First-principles data

Crystal & Case & Method & Remark & Result \\
\hline
Cl-covered Si(001)-2×1, strained by −1.5% in its plane & reaction H(g) + Cl* → HCl(g) (abstraction by a radical) at a surface Si atom, 2.29 nm² cell & transition-state theory on HSE06-D3(BJ)//r²SCAN+rVV10 with a CCSD(T) cluster correction & r2SCAN+rVV10 missed its lab check on barriers & log10 of the reaction rate per free site in s⁻¹ from the gas at 1 Torr and 400 °C 2.0; log10 of the reaction rate per free site in s⁻¹ from the gas at 1 Torr and 600 °C 2.9; log10 of the reaction rate per free site in s⁻¹ from the gas at 1 Torr and 800 °C 3.5; log10 of the reaction rate per free site in s⁻¹ from the gas at 1 Torr and 1000 °C 3.9 \\
H-terminated Si(001)-(2×1) apart from the reaction site, with one Ge atom in the nearest equivalent top-layer site not bonded to the reaction site & reaction SiH2Cl2(g) → SiH2Cl* + Cl* (dissociative adsorption) at the two atoms of one dimer (bare Si and bare Si), A = 2.36 nm² per surface cell & transition-state theory on RPBE//r²SCAN+rVV10 & r2SCAN+rVV10 missed its lab check on barriers & log10 of the reaction rate per free site in s⁻¹ from the gas at 1 Torr and 400 °C -0.8; log10 of the reaction rate per free site in s⁻¹ from the gas at 1 Torr and 600 °C -0.3; log10 of the reaction rate per free site in s⁻¹ from the gas at 1 Torr and 800 °C 0.1; log10 of the reaction rate per free site in s⁻¹ from the gas at 1 Torr and 1000 °C 0.4 \\
hydroxylated α-cristobalite SiO$_{2}$(101) with 4.9 single silanols per nm² & reaction O-HfCl3* + H2O2 → O-HfCl2(OOH)* + HCl (co-reactant's ligand exchange; following O-H* + HfCl4 → O-HfCl3* + HCl; the grafted Hf is bonded to one O and one OH of the surface), A = 1.63 nm² per surface cell & transition-state theory on HSE06-D3(BJ)//r²SCAN+rVV10 & r2SCAN+rVV10 missed its lab check on barriers; the products lie above the transition state & log10 of the reaction rate per free site in s⁻¹ from the gas at 1 Torr and 100 °C 0.7; log10 of the reaction rate per free site in s⁻¹ from the gas at 1 Torr and 200 °C 0.6; log10 of the reaction rate per free site in s⁻¹ from the gas at 1 Torr and 300 °C 0.5; log10 of the reaction rate per free site in s⁻¹ from the gas at 1 Torr and 400 °C 0.4; log10 of the rate coefficient in s⁻¹ for crossing the barrier out of the adsorbed state at 100 °C 1.6; log10 of the rate coefficient in s⁻¹ for crossing the barrier out of the adsorbed state at 200 °C 3.7 \\
β-ZrF4(100) & ligand transfer F* + HCl → Cl* + HF, which hands Cl to a top Zr atom (originally bonded to 6 F), 1.54 nm² cell & transition-state theory on HSE06-D3(BJ)//r²SCAN+rVV10 & r2SCAN+rVV10 missed its lab check on barriers; a barrierless path may exist; the products lie above the transition state & log10 of the reaction rate per free site (s⁻¹) from the gas at 1 Torr and 150 °C 1.7; log10 of the reaction rate per free site (s⁻¹) from the gas at 1 Torr and 250 °C 1.8; log10 of the reaction rate per free site (s⁻¹) from the gas at 1 Torr and 350 °C 1.9; log10 of the unimolecular rate constant in s⁻¹ at 150 °C, adsorbed state to transition state 6.2; log10 of the unimolecular rate constant in s⁻¹ at 250 °C, adsorbed state to transition state 7.4; log10 of the unimolecular rate constant in s⁻¹ at 350 °C, adsorbed state to transition state 8.3 \\
stepped 4H-SiC(000$\bar{1}$) surface with bilayer steps, H-terminated except at the reaction site & reaction GeH4(g) → GeH3* + H* (dissociative adsorption; GeH3 goes to the C atom and H to the Si atom) at an atom of a step's edge and a top atom bonded to it (bare Si and bare C), A = 2.62 nm² per surface cell & transition-state theory on r²SCAN+rVV10 & this method missed its lab check on barriers & log10 of the reaction rate per free site in s⁻¹ from the gas at 1 Torr and 1100 °C 2.5; log10 of the reaction rate per free site in s⁻¹ from the gas at 1 Torr and 1350 °C 2.6; log10 of the reaction rate per free site in s⁻¹ from the gas at 1 Torr and 1600 °C 2.7 \\
H/Ge(110) surface, H-covered everywhere but the reaction site & reaction SiH3Cl(g) → SiH3* + Cl* (dissociative adsorption) at two bonded surface atoms (bare Ge and bare Ge), A = 1.36 nm² per surface cell & transition-state theory on HSE06-D3(BJ)//r²SCAN+rVV10 with a CCSD(T) cluster correction & r2SCAN+rVV10 missed its lab check on barriers & log10 of the reaction rate per free site in s⁻¹ from the gas at 1 Torr and 300 °C -0.4; log10 of the reaction rate per free site in s⁻¹ from the gas at 1 Torr and 400 °C -0.1; log10 of the reaction rate per free site in s⁻¹ from the gas at 1 Torr and 500 °C 0.2; log10 of the rate coefficient in s⁻¹ for crossing the barrier out of the adsorbed state at 300 °C 6.4; log10 of the rate coefficient in s⁻¹ for crossing the barrier out of the adsorbed state at 400 °C 7.2; log10 of the rate coefficient in s⁻¹ for crossing the barrier out of the adsorbed state at 500 °C 7.8 \\
clean monoclinic ZrO$_{2}$($\bar{1}$11) surface & etch step SF6(g) → F (on 1 Zr) + F (on 2 Zr) + SF4 (on 1 Zr), where the SF4 is held only through its F, with no bond from its S to the surface (SF6 breaking its S-F bond), surface area of 1.33 nm² per cell & transition-state theory on HSE06-D3(BJ)//r²SCAN+rVV10 & not checked against measurements; its electronic state is in doubt; the path was followed in a higher electronic state & log10 of the reaction rate per free site (s⁻¹) from the gas at 1 Torr and 25 °C -32.2; log10 of the reaction rate per free site (s⁻¹) from the gas at 1 Torr and 250 °C -16.5; log10 of the reaction rate per free site (s⁻¹) from the gas at 1 Torr and 600 °C -7.9; log10 of the unimolecular rate constant in s⁻¹ at 25 °C, adsorbed state to transition state -27.8; log10 of the unimolecular rate constant in s⁻¹ at 250 °C, adsorbed state to transition state -9.7; log10 of the unimolecular rate constant in s⁻¹ at 600 °C, adsorbed state to transition state 0.1 \\
otherwise H-terminated GaN(0001) & reaction GaCl3(g) + NH2* → NH(GaCl2)* + HCl(g) (exchange with a surface group; the two bonds swap partners) at a surface Ga atom, fractional H surface coverage 0.75, Ga-H at a neighbouring site, slab supercell with 1.05 nm² surface area per side & transition-state theory on RPBE//r²SCAN+rVV10 & not checked against measurements; the products lie above the transition state; the surface rearranged as it relaxed & log10 of the reaction rate per free site in s⁻¹ from the gas at 1 Torr and 900 °C 0.0; log10 of the reaction rate per free site in s⁻¹ from the gas at 1 Torr and 1100 °C 0.4; log10 of the rate coefficient in s⁻¹ for crossing the barrier out of the adsorbed state at 700 °C 5.1; log10 of the rate coefficient in s⁻¹ for crossing the barrier out of the adsorbed state at 900 °C 6.5; log10 of the rate coefficient in s⁻¹ for crossing the barrier out of the adsorbed state at 1100 °C 7.5 \\
monoclinic HfO$_{2}$(001) after amination, with 3.8 bridging NH$_{2}$ and 3.8 bridging OH per nm² & etch step *Hf + *OH + HI(g) → *Hf-I + H2O(g) (HI turning OH into H2O), surface area of 1.06 nm² per cell & transition-state theory on rev-vdW-DF2//r²SCAN+rVV10 & not checked against measurements; the products lie above the transition state; the surface is metastable, as it has a lower form & log10 of the reaction rate per free site (s⁻¹) from the gas at 1 Torr and 250 °C 3.7; log10 of the reaction rate per free site (s⁻¹) from the gas at 1 Torr and 600 °C 3.2; log10 of the unimolecular rate constant in s⁻¹ at 25 °C, adsorbed state to transition state 11.2; log10 of the unimolecular rate constant in s⁻¹ at 250 °C, adsorbed state to transition state 11.5 \\